SrNi2Ge2 [I4/mmm]
functional: r2SCAN
ρ(300 K): 42.8 μΩ·cm

IrGe2 [Pnnm]
functional: PBEsol
ρ(300 K): 28.5 μΩ·cm